the gas-phase reaction MoO2Br2 + Si(NH2)3 → MoOBr2 + Si(O)(NH2)3 (second reactant: a molecular model of a K centre, which is a threefold Si with an unpaired electron; surface modeled: silicon nitride) was studied in ωB97M-V on a saddle from the learned potential OrbMol-v2 (remark: not checked against measurements; DFT didn't confirm this saddle), where its transition-state electronic energy relative to the separated reactants (doublet path, step 2 of 2) equals 43.1 kJ/mol.

the gas-phase abstraction TaBr5 + GeH3 → TaBr4 + GeH3Br was studied in PW6B95-D3(BJ) on a saddle from the learned potential OrbMol-v2 (remark: not checked against measurements; DFT didn't confirm this saddle; strong spin-orbit coupling is left out), where its transition-state electronic energy relative to the separated reactants (doublet path) equals -66.1 kJ/mol.

Within PBE0-D3(BJ) on a saddle from the learned potential OrbMol-v2, the gas-phase silylation ZrF4 + SiHCl3 → Zr(SiCl3)F3 + HF (remark: not checked against measurements; DFT didn't confirm this saddle) is found to have a transition-state electronic energy relative to the separated reactants (singlet path, step 2 of 2) of 173.3 kJ/mol.

the bimolecular gas-phase exchange Al(C$_2$H$_5$)(CH$_3$)$_2$ + Zn(C$_2$H$_5$)$_2$ → Al(C$_2$H$_5$)$_2$(CH$_3$) + Zn(C$_2$H$_5$)(CH$_3$) was studied in ωB97M-V on a saddle from the learned potential OrbMol-v2 (remark: not checked against measurements; DFT didn't confirm this saddle), where its transition-state electronic energy relative to the separated reactants (singlet path) equals -58.6 kJ/mol.

the bimolecular gas-phase exchange HfI$_4$ + Al(C$_2$H$_5$)$_3$ → Hf(C$_2$H$_5$)I$_3$ + Al(C$_2$H$_5$)$_2$I was studied in ωB97M-V on a saddle from the learned potential OrbMol-v2 (remark: not checked against measurements; DFT didn't confirm this saddle), where its transition-state electronic energy relative to the separated reactants (singlet path, step 2 of 2) equals -54.6 kJ/mol.

the reaction of WH$_2$F$_4$ with H$_2$ to form WH$_3$F$_3$ and HF in the gas phase was studied in PBE0-D3(BJ) on a saddle from the learned potential OrbMol-v2 (remark: not checked against measurements; DFT didn't confirm this saddle), where its transition-state electronic energy relative to the separated reactants (singlet path) equals 86.4 kJ/mol.

Within PW6B95-D3(BJ) on a saddle from the learned potential OrbMol-v2, the vapor-phase oxidative addition (OA) step Ir(CH$_2$CHCH$_2$)(CO)$_3$ + H$_2$ → IrH$_2$(CH$_2$CHCH$_2$)(CO)$_3$ (remark: not checked against measurements; DFT didn't confirm this saddle) is found to have a transition-state electronic energy relative to the separated reactants (singlet path, step 1 of 2) of 61.5 kJ/mol and a transition-state electronic energy relative to the separated reactants (singlet path, step 2 of 2) of 59.0 kJ/mol.

the gas-phase protolysis PtH2(CH3)Cp + H2 → PtH3Cp + CH4 was studied in ωB97M-V on a saddle from the learned potential OrbMol-v2 (remark: not checked against measurements; DFT didn't confirm this saddle), where its transition-state electronic energy relative to the separated reactants (singlet path) equals 347.0 kJ/mol.

Within PBE0-D3(BJ) on a saddle from the learned potential OrbMol-v2, the bimolecular gas-phase exchange PtF$_6$ + AlI$_3$ → PtF$_5$I + AlFI$_2$ (remark: not checked against measurements; DFT didn't confirm this saddle; strong spin-orbit coupling is left out) is found to have a transition-state electronic energy relative to the separated reactants (triplet path) of -203.6 kJ/mol.

the gas-phase silylation Pt(CH3)3Cp + SiH4 → Pt(SiH3)(CH3)2Cp + CH4 was studied in ωB97M-V on a saddle from the learned potential OrbMol-v2 (remark: not checked against measurements; DFT didn't confirm this saddle), where its transition-state electronic energy relative to the separated reactants (singlet path, step 2 of 2) equals 122.7 kJ/mol.